Simulation summary

Formula, Space group, Case, Method, Calculated E_gap [eV], experiment
Ni3Fe8Mn, Pmmm, at 5 GPa, HSE03, 0.00, -
rhombohedral FeBiO3, -, -1% biaxial strain in the (11-20) plane, HISS, 4.19, -
CuNb6P2, P-62m, -, HSE06, 0.00, -
Hg3CdS3Se, R3m, -, HSE06, 0.00, -
Ca6NAsBi2, Fm-3m, -, HSE06, 0.90, -
Fe4LaCaGe4, P4/mmm, -, PBEsol+DMFT, 0.00, -
PtMo3S7Te, Pm, +2.4% uniaxial strain along [100], OFR2, 0.00, -
Mg4SeSTe2, Aem2, -, HSE06, 3.04, -
Kr, Fm-3m, -, HSE06+D3, 8.64, "Kr (solid, Fm-3m): band gap 11.7 eV"
Cr3Mo2C2, C2/m, "+2.4% uniaxial strain along [100], other dimensions held", HSE06, 0.00, -
Mo5CrTa6, Immm, -, HSE06, 0.00, -
Al2CuNSe2, I-4m2, -, WC, 0.00, -